Calculated properties

bulk P4mm KNbO3 (stress-free) was studied in r2SCAN+rVV10 (remark: not checked against measurements), where its spontaneous polarization normal to (001) equals 37.8 μC/cm².
Within r2SCAN+rVV10, bulk P4mm BaTiO3 (stress-free) (remark: not checked against measurements) is found to have a spontaneous polarization normal to (001) of 34.4 μC/cm².